Simulation summary

* amorphous InGaZnO4, O atom (bonded to 1 Ga and 2 Zn; to 1 Ga and 3 Zn without the defect; 1.98 Å from the defect) at interstitial H (charge -1; as a hydroxyl; nearest metals Ga at 2.5 Å, Ga at 2.5 Å, Zn at 2.6 Å, Zn at 3.0 Å and In at 3.3 Å): LAK on r2SCAN geometries (remark: such values missed their lab check; a learned potential made the glass; it may ionize in a larger cell; metals trap two of the electrons, and in HSE06 such forms are almost never as stable as charge +1; includes a lasting rearrangement of the glass) quadrupole coupling C_Q of ¹⁷O 3.78 MHz
* amorphous In-Ga-Zn oxide (In:Ga:Zn = 5:1:6), O atom (bonded to 3 In and 1 Zn; 1.64 Å from the defect) at interstitial H (charge -1; as a hydroxyl; nearest metals In at 2.5 Å, In at 2.6 Å, Zn at 2.6 Å, Zn at 2.7 Å and In at 2.9 Å): HSE06 on r2SCAN geometries (remark: such values missed their lab check; a learned potential made the glass; it may ionize in a larger cell; metals trap two of the electrons, and in HSE06 such forms are almost never as stable as charge +1; includes a lasting rearrangement of the glass) quadrupole coupling C_Q of ¹⁷O -1.48 MHz
* amorphous oxide with a metal composition of In:Ga:Zn = 3:1:1, O atom (bonded to 2 In and 1 Ga; 2.65 Å from the defect) at interstitial H (charge -1; as H on metal; nearest metals Ga at 1.7 Å, In at 1.8 Å, Zn at 2.7 Å, In at 3.2 Å and In at 3.3 Å): LAK on r2SCAN geometries (remark: such values missed their lab check; a learned potential made the glass; usually not the lowest form at this charge) quadrupole coupling C_Q of ¹⁷O 2.68 MHz
* amorphous oxide with a metal composition of In:Ga:Zn = 5:1:3, O atom (bonded to 3 In and 1 Zn; 2.75 Å from the defect) at an O vacancy holding one H (charge -1; as H on metal; the missing O was bonded to 3 In and 1 Zn; nearest metals In at 1.7 Å, Zn at 2.1 Å, In at 2.5 Å, In at 2.6 Å and In at 3.4 Å): DFT-r2SCAN (remark: such values missed their lab check; a learned potential made the glass; it may ionize in a larger cell; metals trap two of the electrons, and in HSE06 such forms are almost never as stable as charge +1; the sign means little, as η is near 1) quadrupole coupling C_Q of ¹⁷O -2.49 MHz, field-gradient asymmetry η 0.91
* amorphous In-Ga oxide (In:Ga = 1:1), O atom (bonded to 1 In and 2 Ga; 3.67 Å from the defect) at an O vacancy holding one H (charge -1; as H on metal; the missing O was bonded to 3 In; nearest metals In at 1.6 Å, In at 2.1 Å, Ga at 3.1 Å, In at 3.5 Å and In at 3.6 Å): LAK on r2SCAN geometries (remark: such values missed their lab check; a learned potential made the glass; it may ionize in a larger cell; metals trap two of the electrons, and in HSE06 such forms are almost never as stable as charge +1; the sign means little, as η is near 1) quadrupole coupling C_Q of ¹⁷O -4.00 MHz
* amorphous oxide with a metal composition of In:Ga:Zn = 3:1:2, O atom (bonded to 2 In and 2 Zn at 2.01 to 2.28 Å), quenched structure 7, no defects: LAK on r2SCAN geometries (remark: such values missed their lab check; a learned potential made the glass) quadrupole coupling C_Q of ¹⁷O -1.50 MHz
* amorphous In-Zn oxide (In:Zn = 2:1), O atom (bonded to 3 In and 1 Zn; 3.87 Å from the defect) at interstitial H (charge +1; as a hydroxyl; nearest metals Zn at 2.4 Å, In at 2.7 Å, In at 2.7 Å, Zn at 2.8 Å and In at 2.9 Å): LAK on r2SCAN geometries (remark: such values missed their lab check; a learned potential made the glass; includes a lasting rearrangement of the glass) quadrupole coupling C_Q of ¹⁷O 2.43 MHz
* amorphous Ga2O3, O atom (of a hydroxyl; neighbours Ga at 1.97 Å (which has 5 O), Ga at 2.14 Å (5 O), Ga at 2.16 Å (4 O); H at 1.001 Å; 1.0 Å from the defect) at interstitial H (charge -1; as a hydroxyl; nearest metals Ga at 2.6 Å, Ga at 2.6 Å, Ga at 2.8 Å, Ga at 2.8 Å and Ga at 2.9 Å): HSE06 on r2SCAN geometries (remark: such values missed their lab check; a learned potential made the glass; metals trap two of the electrons, and in HSE06 such forms are almost never as stable as charge +1; the sign means little, as η is near 1) quadrupole coupling C_Q of ¹⁷O 3.87 MHz, field-gradient asymmetry η 1
* amorphous ternary oxide containing indium and zinc in a mole ratio of 1 to 5, O atom (bonded to 1 In and 3 Zn; 3.01 Å from the defect) at an O vacancy holding one H (charge -1; as H on metal; the missing O was bonded to 4 Zn; nearest metals Zn at 1.8 Å, Zn at 1.9 Å, Zn at 2.2 Å, Zn at 2.8 Å and Zn at 3.4 Å): LAK on r2SCAN geometries (remark: such values missed their lab check; a learned potential made the glass; it may ionize in a larger cell; metals trap two of the electrons, and in HSE06 such forms are almost never as stable as charge +1) quadrupole coupling C_Q of ¹⁷O -1.68 MHz
* amorphous ternary oxide containing indium and gallium in a mole ratio of 3 to 1, O atom (bonded to 4 In; 2.96 Å from the defect) at interstitial H (charge +1; as a hydroxyl; nearest metals In at 2.4 Å, Ga at 2.7 Å, In at 2.7 Å, In at 2.8 Å and In at 2.9 Å): LAK on r2SCAN geometries (remark: such values missed their lab check; a learned potential made the glass) quadrupole coupling C_Q of ¹⁷O -1.69 MHz
* amorphous oxide with a metal composition of In:Ga:Zn = 2:1:1, O atom (bonded to 2 In and 2 Zn at 2.07 to 2.18 Å), quenched structure 5, no defects: r2SCAN with semicore states (remark: such values missed their lab check; a learned potential made the glass) quadrupole coupling C_Q of ¹⁷O -3.40 MHz
* amorphous ternary oxide containing indium and zinc in a mole ratio of 5 to 1, O atom (bonded to 3 In and 1 Zn; 3.47 Å from the defect) at interstitial H (charge +1; as a hydroxyl; nearest metals Zn at 2.6 Å, In at 2.7 Å, Zn at 2.8 Å, In at 2.9 Å and In at 3.2 Å): LAK on r2SCAN geometries (remark: such values missed their lab check; a learned potential made the glass) quadrupole coupling C_Q of ¹⁷O -1.02 MHz
* amorphous oxide with a metal composition of In:Ga:Zn = 4:2:3, O atom (bonded to 2 In and 1 Zn at 1.96 to 2.08 Å), quenched structure 5, no defects: r2SCAN with semicore states (remark: such values missed their lab check; a learned potential made the glass) quadrupole coupling C_Q of ¹⁷O 3.74 MHz
* amorphous ternary oxide containing indium and zinc in a mole ratio of 1 to 1, O atom (bonded to 4 In at 2.08 to 2.33 Å), quenched structure 4, no defects: HSE06 on r2SCAN geometries (remark: such values missed their lab check; a learned potential made the glass) quadrupole coupling C_Q of ¹⁷O -2.43 MHz
* amorphous oxide with a metal composition of In:Ga:Zn = 1:1:2, O atom (bonded to 2 In and 2 Zn; 3.17 Å from the defect) at an O vacancy (charge 0; the missing O was bonded to 2 In and 2 Zn; nearest metals Zn at 1.7 Å, In at 1.7 Å, In at 2.3 Å, Zn at 3.0 Å and Ga at 3.5 Å): LAK on r2SCAN geometries (remark: such values missed their lab check; a learned potential made the glass; the structure isn't a minimum in HSE06) quadrupole coupling C_Q of ¹⁷O -2.15 MHz
* amorphous ternary oxide containing gallium and zinc in a mole ratio of 1 to 1, O atom (bonded to 2 Ga and 1 Zn at 1.86 to 1.96 Å) (the higher in coupling of 2 such), quenched structure 1, no defects: r2SCAN with semicore states (remark: such values missed their lab check; a learned potential made the glass) quadrupole coupling C_Q of ¹⁷O 6.51 MHz